* CF4 adsorbate on the clean (0001) surface of ruthenium, intact molecule, surface coverage 0.99 nm^-2: rev-vdW-DF2 (remark: the same calculation in r2SCAN+rVV10 missed its lab check) binding energy to the surface (negative if bound) -0.15 eV
* SiMe2(NMe2)2 adsorbed on bare AlN(10-10), coverage 1.08 per nm², intact: r2SCAN+rVV10 (remark: not checked against measurements; at best metastable, as a reacted form is lower in r2SCAN+rVV10) binding energy to the surface (negative if bound) -2.61 eV
* TMA/GaN(10-10) (clean surface), intact molecule, surface coverage 1.01 nm^-2: r2SCAN+rVV10 (remark: not checked against measurements; partly dissociated, with a bond stretched by over 18%; counts from the monomer, though the vapour can be largely dimers; at best metastable, as a reacted form is lower in r2SCAN+rVV10) binding energy to the surface (negative if bound) -2.45 eV
* PF3 adsorbed on N-precovered Rh(111) with 6.0 N atoms per nm², slab area 1.01 × 10⁻¹⁴ cm² per cell: RPBE//rev-vdW-DF2 (remark: the same calculation in rev-vdW-DF2 missed its lab check on clean surfaces; the layer rearranges into a lower form than its reference) ΔE_ads (negative for stable adsorption) -0.99 eV, shift in adsorption energy vs. the clean surface (positive if weaker) 0.21 eV
* Hf(MeCp)2Me(OMe) adsorbed on bare Cu(111), intact molecule, surface coverage 0.67 nm^-2: rev-vdW-DF2 (remark: the same calculation in r2SCAN+rVV10 missed its lab check) binding energy to the surface (negative if bound) -0.91 eV
* atomic O adsorbed on amorphous SiO2 with 4.1 OH per nm², coverage 0.69 per nm²: r2SCAN+rVV10 (remark: this method missed its lab check; distant slab atoms move, so it may depend on the cell's size; one small patch, and a learned potential made the glass; the surface is metastable, as it has a lower form; a bond of the surface opens) binding energy to the surface (negative if bound) -1.85 eV, adsorption energy E_ads, with ½ E(O2) as the adsorbate reference 0.98 eV
* hydroxylated monoclinic ZrO2(-111) (4.5 bridging OH per nm²) with adsorbed CF, intact molecule, surface coverage 0.75 nm^-2: HSE06-D3//r2SCAN+rVV10 (remark: not checked against measurements; at best metastable, as a reacted form is lower in r2SCAN+rVV10; a bond of the surface opens) binding energy to the surface (negative if bound) -2.09 eV
* SiBr2I2 on the Si-terminated (021) facet of TiSi2 in the C49 structure (axis convention a < c < b): optB88-vdW//rev-vdW-DF2 (remark: the same calculation in rev-vdW-DF2 missed its lab check; some starts fell apart, so it may be short-lived) ΔE_ads (negative for stable adsorption) -0.69 eV, formation energy relative to HBr(g), SiH4(g), HI(g) and H2(g) -3.59 eV